First-principles data

ScTlSe2 in #194
functional: MN15-L
hole mass (harmonic mean over directions): 0.292 m_e